Simulation summary

## Pb$_{2}$CoZnO$_{2}$Se$_{2}$ in P3m1
HLE17 results
remark: not the ground state
magnetic moment per atom: 0.37 μB/atom